[r²SCAN] ScTa2N3 (R-3m, #166): volume = 10.7 Å³/atom
[Boltzmann equation in PET-OMat, on a structure that the potential relaxed and DFT didn't] Ge2VO6 (P42/mnm, #136), temperature: 300: mean lattice thermal conductivity at 300 K by the Boltzmann equation in a learned potential = 21.43 W/(m K), lattice thermal conductivity in its best direction at 300 K by the Boltzmann equation in a learned potential = 24.35 W/(m K), lattice thermal conductivity in its worst direction at 300 K by the Boltzmann equation in a learned potential = 19.98 W/(m K), ratio of the best direction's lattice thermal conductivity to the worst's at 300 K by the Boltzmann equation in a learned potential = 1.22, mean lattice thermal conductivity with one isotope of each element at 300 K by the Boltzmann equation in a learned potential = 22.07 W/(m K), mean width of the phonons, as a share of their frequency, at 300 K by the Boltzmann equation in a learned potential = 1.27 %
[Boltzmann equation in PET-MAD, on a structure that the potential relaxed and DFT didn't] Zn4PTe2I (I-42m, #121), temperature: 300: share of the lattice thermal conductivity that is tunnelling between modes at 300 K by the Boltzmann equation in a learned potential = 3.35 %, share of the heat-carrying phonons' scattering that is by four-phonon collisions at 300 K by the Boltzmann equation in a learned potential = 13.5 %, free path beyond which half of the heat is carried at 300 K by the Boltzmann equation in a learned potential = 58.3 nm, lattice thermal conductivity along a at 300 K by the Boltzmann equation in a learned potential = 2.84 W/(m K), lattice thermal conductivity along b at 300 K by the Boltzmann equation in a learned potential = 2.84 W/(m K), lattice thermal conductivity along c at 300 K by the Boltzmann equation in a learned potential = 3.22 W/(m K)
[r²SCAN+rVV10] Cs2CdSn(100) (Cmcm, #63): ionization energy = 1.70 eV
[isotropic Eliashberg theory in r²SCAN] Mo19Si5 (Pmmm, #47), spin-orbit: if heavy: superconducting temperature by isotropic Eliashberg theory = 2.1 K
[r²SCAN] Na7ScSe2 (R-3m): net moment = 0.00 μB/atom
[r²SCAN] Hg2Si3O8 (P21/c, #14): shear modulus = 20 GPa, Young's modulus = 46 GPa
[HSE06] ordered In0.5Ga0.5S (P63mc, #186): calculated least direct gap = 1.95 eV
[r²SCAN] sulvanite-type Cu3VTe4 (P-43m): energy of formation = -0.31 eV/atom
[HSE06] SrHg3Ti4O12 (R-3, #148): calculated least direct gap = 3.51 eV
[PBEsol] TiWN2(10-10) (P63/mmc, #194): surface energy = 1.73 J/m2
[r²SCAN+rVV10] ScAsSe3 (P63/m, #176): net moment = 0.00 μB/atom
[r²SCAN+rVV10] Li4ZnP2 (P63mc): energy of formation = -0.70 eV/atom
[r²SCAN] lithium calcium orthophosphate(11-20) (P63, #173): surface energy = 0.94 J/m2
[r²SCAN+rVV10] ThTc3C(110) (Pm-3m, #221): work function = 3.85 eV
[r²SCAN+rVV10] Cu15In4CrS20 (I-4, #82): bulk modulus = 86 GPa